With r2SCAN+rVV10, we obtain for an O atom (in O3Ru; bonded to Ru, and to 2 Si of the surface) of reacted RuO4 (split into O2Ru (on Ge and Si), O (on Si) and O (on Ge and Si)) on Si0.5Ge0.5(100) with Si–OH and Ge–H on every dimer, alternating sides along the dimer row (adsorbed at an areal density of 0.82/nm²) (remark: one random arrangement of the alloy; other products may be lower) a d(O–Ru) of 2.22 Å, a shortest O–Si_surf bond distance of 1.69 Å, a longest adsorbate–surface O–Si bond of 1.71 Å and a height above the topmost non-hydrogen atom of the adsorbate-free surface of -1.5 Å. With r2SCAN meta-GGA, we obtain for the complex formed by an O vacancy and an Al substitutional on Ga in β-gallium(III) oxide (CN(O site) = 3 Ga at 1.91 Å on average, CN(Ga site) = 6 O at 2.00 Å on average, total moment 1 μ_B in the +1 charge state and 0 μ_B in the 0 charge state, using the metastable structure of the 0 charge state) (remark: one charge is never the lowest (negative U); the pair isn't bound at some charges; such energies were too low in their lab check) a vertical optical transition energy for electron ionization at q = 0 of 2.67 eV.